DFT results

formula	case	functional	remark	lg(A/s⁻¹) for the forward reaction of the adsorbed reactant, T = 400 °C	log10 k_fwd (k_fwd in s⁻¹, adsorbed reactant) at 400 °C
a-HfO₂ surface covered with fluorine at 6.7 atoms/nm²	reaction MoCl5 → MoCl4* + Cl* at a full inhibitor layer of (dimethylamino)trimethylsilane (bound by SiMe3(NMe2) + F* → C2H6N* + SiC3H9F; 2.5 per nm²), in-plane cell area 1.19 nm², pressure of the gas 10 Pa	transition-state theory on r2SCAN+rVV10	not checked against measurements; one patch of a glass that a learned potential made; the slab has a lower form; with estimated vibrations	11.2	5.6